Calculations on CHC(ads) → C2(ads) + H(ads) on the Rh(100) surface with r2SCAN+rVV10//rev-vdW-DF2 (remark: not checked against measurements) yield a reaction energy at infinite separation of the adsorbed species of 0.73 eV.
Calculations on the etch step (*N)3SiF + H(g) → (*N)2SiF• + *NH (H• breaking the Si-N back bond, from the N side) on amorphous Si₃N₄ with surface concentrations [F] = 4.3 nm⁻² and [NH] = 4.3 nm⁻² (at a site with one Si that starts bonded to F at 1.58, N at 1.73, N at 1.77 and N at 1.80 Å, whose 1.73 Å bond breaks, 1.16 nm² cell) with r2SCAN+rVV10 (remark: not checked against measurements; its edge-sharing tetrahedra may be unusually reactive; one patch of a glass that a learned potential made; one site of one small amorphous model; other bonds change too; the surface is metastable, as it has a lower form) yield a product energy relative to the separated reactants of 1.10 eV.